We ran DFT-r2SCAN on the 121Sb Mössbauer spectrum of LaTiSbO6 [Pna21] and found that its Sb isomer shift δ (vs. InSb) is 8.36 mm/s, its Sb quadrupole interaction eQV_zz is 1.10 mm/s, its electric field gradient V_zz at Sb is -2.50 ×10²¹ V/m² and its η of the EFG at Sb is 0.88.
When Pb2GeS4 [P21/c] is calculated with r2SCAN+rVV10, the electric field gradient V_zz at Ge is -1.83 ×10²¹ V/m², the η of the EFG at Ge is 0.91, the magnitude of e²qQ/h at the Ge site is 8.69 MHz and the highest Ge NQR frequency is 1.35 MHz.